Calculated properties

gaseous Co(NH2)(cod)⁺, quartet, cation of: amido(1,5-cyclooctadiene)cobalt | B2GP-PLYP-D3(BJ)//ωB97X-D3(BJ) (remark: the doublet is spin-contaminated, so the true gap may differ much) | relative electronic energy of the doublet state (quartet = 0): 0.41 eV
gaseous Cr(CO)4(N2)⁺, quartet, cation of: tetracarbonyl(dinitrogen)chromium | B2GP-PLYP-D3(BJ)//ωB97X-D3(BJ) (remark: a ground state's spin is unsure; spin-contaminated) | relative electronic energy of the doublet state (quartet = 0): -0.19 eV